DFT results

r2SCAN+rVV10 run on layered hexagonal (held flat) GaN with Sc on 25% of the cation sites, with the dopants filling adjacent basal planes in turn, stress-free, Ga36Sc12N48 cell finished: V/N_cation = 23.02 Å³, c/a axial ratio = 1.294
r2SCAN+rVV10 run on w-Ga0.75Sc0.25N:Y with Y at 2.08% of cation sites, stress-free, one quasi-random Ga35Sc12YN48 cell, lowest unconstrained path found for polarization reversal in 48 formula units finished: volume per cation at the transition state = 24.64 Å³, c/a ratio at the saddle point = 1.579, computed E_g (at the transition state) = 2.44 eV
r2SCAN+rVV10 run on (Zn, Hf)-codoped w-AlN with Zn on 25% and Hf on 25% of cation sites, stress-free, one quasi-random Al24Zn12Hf12N48 cell, lowest unconstrained path found for polarization reversal in 48 formula units finished: volume per cation at the transition state = 23.84 Å³, c/a ratio at the saddle point = 1.539, computed E_g (at the transition state) = 2.04 eV
r2SCAN+rVV10 run on polar orthorhombic ZrO2 (space group 29) with cation-site Sc at 6.25% and compensating O vacancies on 1.56% of the O sublattice, (111) film at -3% biaxial strain, one quasi-random Zr30Sc2O63 cell, uniform polarization reversal with the polar and spacer layers swapping roles finished: volume per cation at the transition state = 33.02 Å³, computed E_g (at the transition state) = 4.03 eV
r2SCAN+rVV10 run on wurtzite GaN with B on 4.17% of the cation sites, (0001) film at 0% biaxial strain, one quasi-random Ga46B2N48 cell finished: V/N_cation = 22.07 Å³, c/a axial ratio = 1.629, ⟨u⟩ = 0.3766, average in-plane normal stress, (σ_1 + σ_2)/2, tension positive = 0.0 GPa